Computed values

Calculations on the Sr-Li-Ag compound SrLi2Ag (Cmcm) with SOGGA (remark: doubtful) yield a density of states within about 0.2 eV of the Fermi level of 0.482 states/eV per atom.

Calculations on layered perovskite Sr2RuO4 (I4/mmm) (at 5 GPa) with MS2 yield a density of states within about 0.2 eV of the Fermi level of 0.481 states/eV per atom.

Calculations on the Ru-Co-Ag-Al compound Ru2CoAgAl6 (Amm2) (at 10 GPa) with hybrid DFT (HSE06) yield a density of states within about 0.2 eV of the Fermi level of 0.258 states/eV per atom.

Calculations on the Ir-Co compound Ir3Co (I4/mmm) (uniaxial ε_[001] = +2%, ε_⊥ = 0) with DFT (r2SCAN) yield a density of states within about 0.2 eV of the Fermi level of 0.775 states/eV per atom, a mean Fermi velocity of 4.705 10⁵ m/s, a spin polarisation near the Fermi level of -16.52 % and a largest spin moment on one atom of 2.094 μB.

Calculations on the Ru-Ni-Pt-Pd compound RuNi2Pt2Pd (P4/mmm) ((001) in-plane biaxial strain of +2%, no out-of-plane cell relaxation) with WC yield a density of states within about 0.2 eV of the Fermi level of 1.596 states/eV per atom, a spin polarisation near the Fermi level of -40.96 % and a largest spin moment on one atom of 0.605 μB.

Calculations on D022 vanadium trialuminide ((110) plane strained biaxially by +2%) with hybrid DFT (HSE06) yield a density of states within about 0.2 eV of the Fermi level of 0.119 states/eV per atom, an energy relative to the unstrained cell of 11.55 meV/atom and a mean in-plane stress, positive in tension of 6.221 GPa.

Calculations on AlB2-type manganese diboride with hybrid DFT (HSE06) (remark: not the ground state) yield a density of states within about 0.2 eV of the Fermi level of 0.284 states/eV per atom, a spin polarisation near the Fermi level of 46.94 % and a largest spin moment on one atom of 3.464 μB. Experiment gives it an ordered moment of 2.6 μB (for Mn, 77 K).

Calculations on the Ni-Cu-Al compound NiCuAl4 (C2/m) with DFT (LDA) yield a density of states within about 0.2 eV of the Fermi level of 0.403 states/eV per atom.